Computed values

crystal & symmetry & system & functional & remark & result \\
\hline
HfZr4N5 & I4/m & Cl substituting for N (next to 2 Hf and 4 Zr), 1 in 20 & PW91 & doubtful: it includes the strain energy of another functional's geometry & energy of substitution 4.5 eV \\
orthorhombic Cd1 O2 Pd1 & Pmna, orthorhombic & (110) facet, 3.5 Å film & LDA & doubtful: it includes the strain energy of another functional's geometry & surface energy γ 1.1 J/m2 \\
rhombohedral Al2 As5 In3 & R3m, rhombohedral & point defect Pb(In) (site 2 of 3), 1 in 12 & r2SCAN+rVV10 & doubtful: it includes the strain energy of another functional's geometry & energy of substitution 1.6 eV \\
CuAl2SiN4 & P-6m2 & Ni substituting for Cu, 1 in 4 & GGA-PBEsol & doubtful & average DOS within approximately ±0.4 eV of the Fermi level 0.205 states/eV per atom \\